Simulation summary

Formula; Symmetry; System; Method; Remark; Net spin moment of the cell [μB]; Largest spin moment on one atom [μB]
Ag6GeSO8; I41/amd; W substituting for Ag (5-fold site), 1 in 12; r²SCAN; doubtful: the moment doesn't fit the electron count, so bands are partly filled on this k-mesh; 1.148; 0.392